First-principles data

We ran r²SCAN+rVV10 on trigonal AgBi4Te7 [No. 164] and found that its energy of formation is -0.21 eV/atom. When Co7Sn8 [P2/m] is calculated with DFT-r2SCAN, the mean Bader basin volume (Co) is 13.4 Å³ and the mean Bader basin volume (Sn) is 20.4 Å³.